{"compound": "Sc3In2GaN6", "space_group": "#12", "method": "PBE0", "remark": "doubtful: it includes the strain energy of another functional's geometry", "energy of mixing from ScInN2 and ScGaN2 in the R-3m structure [meV/atom]": 21.93}